Task: estimate the DD-r2SCAN result for platinum on the gallium site (Pt<sub>Ga</sub>) in gallium phosphide (GaP) (net magnetization 2 μB (q = +1), 3 μB (q = 0)) (remark: the spin is unsure).
Answer: transition level above valence band (+1/0) 0.33 eV and transition level below conduction band (+1/0) 2.02 eV

Task: estimate the hybrid DFT (HSE06) result for a hydrogen interstitial defect next to magnesium on the silicon site (H<sub>i</sub>–Mg<sub>Si</sub>) in beta-silicon nitride (minimum-energy configuration at every charge state) (remark: not checked against measurements).
Answer: transition level above valence band (0/-1) 0.70 eV, pressure coefficient of the transition level's height above the valence band (0/-1) 0 meV/GPa and pressure coefficient of the transition level's depth below the conduction band (0/-1) 14 meV/GPa

Q: What does G₀W₀@r2SCAN + r2SCAN relaxation energies give for Bi on In's site in InAlP2 [P-4m2] (remark: spin-orbit coupling matters here, and is left out; not converged with the cell's size; not checked against measurements)?
A: The transition level above valence band (+2/+1) is 0.48 eV and the transition level above valence band (+1/0) is 1.04 eV.

Task: estimate the DD-r2SCAN result for a vacant oxygen site next to lanthanum on the aluminum site (Va<sub>O</sub>–La<sub>Al</sub>) in α-aluminum oxide (minimum-energy configuration at every charge state) (remark: not checked against measurements).
Answer: transition level above valence band (+1/0) 5.94 eV, pressure coefficient of the transition level's height above the valence band (+1/0) 3 meV/GPa and pressure coefficient of the transition level's depth below the conduction band (+1/0) 48 meV/GPa

Task: estimate the DD-RSH-CAM result for potassium on the aluminum site (K<sub>Al</sub>) in ordered In<sub>0.75</sub>Al<sub>0.25</sub>As [P-43m] (ordered phase of the alloy) (remark: spin-orbit coupling matters here, and is left out).
Answer: transition level above valence band (+1/0) 0.17 eV and transition level below conduction band (+1/0) 0.98 eV

Q: What does r2SCAN with HSE06 band edges give for boron on the oxygen site (B<sub>O</sub>) in tetragonal germania (remark: an unsure finite-size correction; the host's gap may be too narrow; the carriers probably lie mostly on the host's atoms)?
A: The transition level above valence band (+5/+3) is 1.65 eV and the transition level below conduction band (+5/+3) is 2.10 eV.

Q: What does HISS give for Mg on Si's site next to Si on C's site in 4H-SiC [P63mc] (on the quasi-cubic site of C and the quasi-cubic site of Si, net spin 0 μB at charge 0 and 1 μB at charge -1) (remark: this method missed its lab check)?
A: The transition level above valence band (0/-1) is 1.63 eV and the transition level below conduction band (0/-1) is 2.06 eV.

Task: estimate the HSE06 + a hydrogenic model with r2SCAN's band mass result for B on Cd's site in zinc-blende CdTe [F-43m] (remark: spin-orbit coupling matters here, and is left out; this method missed its lab check).
Answer: transition level above valence band (+1/0) 1.56 eV and transition level below conduction band (+1/0) 0.01 eV

Q: What does r2SCAN with HSE06 band edges give for Cd on Mg's site in rutile MgF2 [P42/mnm] (remark: may be too deep; the host's gap may be too narrow)?
A: The transition level above valence band (0/-2) is 8.78 eV and the transition level below conduction band (0/-2) is 0.69 eV.

Q: What does dielectric-dependent range-separated hybrid r2SCAN give for Sn_ad on free-standing ML phosphorene (remark: such values missed their lab check)?
A: The transition level above valence band (+1/0) is 0.98 eV, the transition level below conduction band (+1/0) is 1.17 eV, the transition level relative to the vacuum level (+1/0) is -4.78 eV, the transition level above valence band (0/-1) is 2.17 eV, the transition level below conduction band (0/-1) is -0.02 eV and the transition level relative to the vacuum level (0/-1) is -3.58 eV.

Q: What does HISS give for gold on the titanium site (Au<sub>Ti</sub>) in tetragonal STO (net magnetization 0 μB (q = +1), 1 μB (q = 0)) (remark: one charge is never the lowest (negative U); depends on the cell's size; may include a distortion of the host itself; this method missed its lab check)?
A: The transition level above valence band (+1/0) is 2.34 eV and the transition level below conduction band (+1/0) is 1.72 eV.

Task: estimate the r2SCAN+rVV10 on r2SCAN geometries result for interstitial Rh in amorphous GeSe<sub>2</sub> (ground-state site in each structural model, averaged over models) (remark: not checked against measurements; a learned potential made the glass; the guest binds to a flaw of the glass in some cells; an electronic state is unsure).
Answer: transition level above valence band (+1/0) 0.57 eV and transition level above valence band (0/-1) 0.73 eV